Calculated properties

TaW3Mo3N7 (Cm), neutral W vacancy (site 2 of 3), 42-atom cell, from the pure elements by r2SCAN+D3(BJ)-ATM => E_form -1.7 eV
S₈Zr₅ (C2/m), neutral zirconium monovacancy (V(Zr)) (site 1 of 3), 26-atom cell, Zr-rich by PBEsol => E_form 2.7 eV